Calculated properties

| crystal | symmetry | system | method | result |
|---|---|---|---|---|
| GaAs | F-43m | ordered alloy with Sb substituting for 1 of 4 As atoms, neutral Ga4As3Sb cell of symmetry P-43m, in shear on (111) along [11-2], other stresses relaxed | DFT (r2SCAN) | strain energy (at 42% shear strain) 270.9 meV/atom |
| AlN | P63mc | ordered alloy with Sc on 1 of 2 Al sites, wurtzite structure, neutral AlScN2 cell of symmetry P3m1, Sc fills whole (0001) planes, in shear on (10-10) along [-12-10], other stresses relaxed | DFT (r2SCAN) | strain energy (at 1.4% shear strain) 0.6 meV/atom; strain energy (at 3.5% shear strain) 3.7 meV/atom; strain energy (at 7% shear strain) 14.4 meV/atom; strain energy (at 10.5% shear strain) 30.8 meV/atom; strain energy (at 14% shear strain) 51.3 meV/atom; strain energy (at 16.5% shear strain) 66.8 meV/atom |
| GaN | P6_3mc | ordered alloy with Be substituting for 1 of 8 Ga atoms, wurtzite structure, neutral Ga7BeN8 cell of symmetry P3m1, in tension along [0001], other stresses relaxed | DFT (r2SCAN) | strain energy (at 9.7% tensile strain) 97.1 meV/atom; strain energy (at 10% tensile strain) 101.0 meV/atom; strain energy (at 12.5% tensile strain) 142.2 meV/atom |